{"compound": "NaGaSnO4", "space_group": "I-4", "method": "PBEsol", "V/N [Å³/atom]": 16.0}